compound, system, method, remark, result
low-density a-InGaZnO4 (ρ = 5.53 g/cm³), "O atom (bonded to 2 In and 2 Zn at 1.94 to 2.36 Å), defect-free, quenched sample 8", r2SCAN with semicore states, such values missed their lab check; a learned potential made the glass, ¹⁷O QCC (C_Q) 1.23 MHz
Si(100)-(2×1) with H-saturated dimers (1 H on each dimer Si), "one impact of a neutral 25 eV Ar atom, incident along the normal, on a line that passes 0.35 Å from H 1.4 Å above the top and 0.28 Å from Si at the top, slab at 0 K, at the moment of the greatest force on the projectile", PBEsol on r2SCAN geometries, "not checked against measurements; one trajectory, not a mean", "relative potential energy (reference: substrate at rest, projectile far from the surface) 9.95 eV"
gaseous Ru(CO)4(N2), name: tetracarbonyl(dinitrogen)ruthenium, ωB97M-V//ωB97X-D3(BJ), -, Ru 4d weight in the excess-electron MO of the fragmented anion 35 %; C 2p weight in the excess-electron MO of the fragmented anion 30 %; O 2p weight in the excess-electron MO of the fragmented anion 14 %; C 2s weight in the excess-electron MO of the fragmented anion 11 %; contribution from outside the free atoms' occupied shells to the added electron's orbital in the fragmented anion 7 %; root-mean-square radius of the orbital occupied by the excess electron in the dissociated anion 1.9 angstrom
the reaction CH3CH* → CH3* + CH* on Ni-terminated δ-Ni2Si(100) (axes b < a < c), -, harmonic transition-state theory on r2SCAN+rVV10//rev-vdW-DF2, the same calculation in rev-vdW-DF2 missed its lab check on barriers, "log10 kf(200 °C) in s⁻¹ 1.4; log10 kf(300 °C) in s⁻¹ 3.5; log10 kf(400 °C) in s⁻¹ 5.0; lg(k_rev/s⁻¹) at 300 °C, site-normalised, unit coverages 4.5"
Si-doped Σ3 (112)[1-10] symmetric tilt grain boundary of fcc Ir, "substituting for Ir, 2.76 solute atoms per nm²", r2SCAN meta-GGA, -, minimum Si-Ir distance 2.54 angstrom; Bader charge qB of the Si impurity 1.08 e; normal expansion relative to the clean grain boundary -0.06 angstrom
diffusion of the Ru vacancy along the Σ9 (221)[1-10] symmetric tilt grain boundary in CsCl-type RuAl, -, DFT (PBEsol), not checked against measurements, "Em along [1-10] 1.81 eV; Em along [11-4] 2.91 eV; lowest activation energy for migration along the boundary minus that in the bulk -0.38 eV; migration barrier in the easiest direction minus the bulk's, plus the segregation energy -1.25 eV"
amorphous SiOCN with 11% H (modelled as Si40O40N18C10H14), "one CO2 molecule, at one cell's bottleneck, in a ring of 8 Si, 2 C, 1 N and 5 O atoms, centred 1.86 Å from the nearest atom of the undisturbed glass, closest contact C to H 2.35 Å, at the transition state", r2SCAN+rVV10, "the glass is a bond-switching model; for the intact gas, which may also react with the glass", 7th highest harmonic frequency of the guest (host atoms fixed) 160 1/cm; 8th highest harmonic frequency of the guest (host atoms fixed) 120 1/cm
fluorinated anatase TiO2(101) (10.3 F nm⁻²), "reaction Ti* + F* + Al(CH3)3(g) → Ti(CH3)* + AlF(CH3)2(g) at a top Ti atom (originally bonded to 4 O and 2 F), 1.16 nm² cell", ωB97M-V//r2SCAN+rVV10, not checked against measurements; a state may be metastable, ΔE_rxn for the ligand-uptake step -0.32 eV